DFT results

the reaction H2* → 2 H* on Mo(110) precovered with 3.6 Br per nm² (1.12 nm² cell) was studied in optB88-vdW//rev-vdW-DF2 (remark: not checked against measurements), where its reaction energy relative to isolated adsorbed species, without coadsorbate interactions equals -0.94 eV.
The reaction RuCp2 → C10H9Ru* + H* (by C-H scission; RuCp2 = bis(cyclopentadienyl)ruthenium) at a full inhibitor layer of trimethoxy(propyl)silane (bound by Si(nPr)(OMe)3 → SiC6H15O3* + ½ H2; 1.9 per nm²), less one molecule per cell, on Ru(0001) (clean surface) (1.57 nm² periodic slab model) was studied in rev-vdW-DF2//r2SCAN+rVV10 (remark: not checked against measurements), where its ΔE_rxn (separated reactants → adsorbed products) equals -1.67 eV.
The reaction O-SiMe2(NMe2)* + O3 → O-SiMe2(NMeCH2-OOOH)* (oxidant's insertion; following O-H* + SiMe2(NMe2)2 → O-SiMe2(NMe2)* + HNMe2; the grafted Si is bonded to one O of the surface) on α-cristobalite SiO2(101) with 4.9 single Si-OH groups per nm² (1.63 nm² simulation cell) was studied in rev-vdW-DF2//r2SCAN+rVV10 (remark: not checked against measurements), where its reaction energy relative to the separated reactants equals -1.82 eV and its best-site reaction energy, separated reactants to product (best of the sites found) equals -2.21 eV.